DFT results

PET-OMAD-S (machine-learned potential) gives Ta4CdC3 [P63/mmc] an elastic constant C44 of 102.6 GPa, a Poisson's ratio νH in the Hill approximation of 0.263, a longitudinal acoustic velocity (polycrystalline average) of 4.954 km/s, a vt (polycrystal) of 2.809 km/s and a Debye temperature (elastic) of 394.6 K.

SevenNet-0 (machine-learned potential) predicts that BAl2Sb2As [P3m1] has an elastic constant C44 of 15.67 GPa, a Poisson's ratio νH in the Hill approximation of 0.363, an empirically predicted hardness HV of 2.777 GPa, a longitudinal acoustic velocity (polycrystalline average) of 4.361 km/s, a vt (polycrystal) of 2.023 km/s and a Debye temperature (elastic) of 236.5 K.